Calculated properties

LiTlS (space group P4/nmm), Ni on Li's site, in the growth that favours it most
functional: r²SCAN+rVV10 with HSE06 band edges
defect formation energy at the valence band maximum (q = +3): -0.45 eV
defect formation energy at the valence band maximum (q = +2): -0.97 eV
defect formation energy at the valence band maximum (q = +1): -0.66 eV
defect formation energy at the valence band maximum (q = 0): 0.48 eV
defect formation energy at the valence band maximum (q = -1): 1.97 eV